Simulation summary

formula	case	theory	remark	result
bare Cu2O(111)	Cl atom (in Cl3Si; bonded to Si, and to Cu of the surface) of reacted SiCl4 (split into Cl3Si (on Cu and O) and Cl (on Cu)), coverage 0.81 per nm²	r2SCAN ΔSCF on r2SCAN+rVV10 geometries	not checked against measurements; another termination may be more stable; the surface is metastable, as it has a lower form; includes a rearrangement of the slab; other products may be lower	initial-state term of ΔEB(Cl 2p3/2) relative to Cl attached to Si in SiCl4 gas 1.18 eV
clean α-Al2O3(0001) surface	Cl atom (bonded to Nb; Cl-Nb 2.37 Å) of intact adsorbed NbCl5, adsorption density 0.73 nm⁻²	r2SCAN ΔSCF on r2SCAN+rVV10 geometries	not checked against measurements; at best metastable, as a reacted form is lower	initial-state effect on the chlorine 2p3/2 binding-energy shift with respect to Cl bound to Nb in gas-phase NbCl5, an average over 5 such atoms -1.28 eV